Computed values

1. monoclinic Ge2Si (space group No. 12), neutral Ge_Si, +0.5% biaxial strain in the (001) plane (cubic {311}), 36-atom supercell, Ge-rich conditions: PBE (remark: doubtful: it includes the strain energy of another functional's geometry) formation energy 0.2 eV